Calculated properties

[PBEsol on HSE06 geometries] monoclinic Ga2O3, calcium-tin pair (Ca_Ga–Sn_Ga), q = +1, S = 1/2, 6-fold and 6-fold coordinated Ga sites with mean O–Ga distances of 2.00 and 2.00 Å, approximate C1 symmetry: net spin on all the Ca atoms = 0.00 electrons, net spin on all the Ga atoms = -0.01 electrons, net spin on all the O atoms = 1.01 electrons, net spin on all the Sn atoms = 0.00 electrons